{"formula": "Ir(acetylacetonato)3 on (111)-oriented Ir with predeposited O at an areal density of 5.0 atoms/nm²", "case": "1.61 nm² cell, acac: acetylacetonate", "xc": "rev-vdW-DF2", "minimum bond length from adsorbed-species carbon to surface iridium [Å]": 2.13, "minimum bond length from adsorbed-species oxygen to surface iridium [Å]": 2.15, "longest carbon-carbon bond length in the adsorbate [Å]": 1.52, "d_max(Ir-O) within the adsorbate [Å]": 2.03, "d_max(C-O) within the adsorbate [Å]": 1.45}